First-principles data

Compound  Space group  Case  Theory  Volume per atom [Å^3/atom]
LaYC2I2  Cm  +1.2% biaxial strain in the (001) plane  PBE+D3(BJ)  26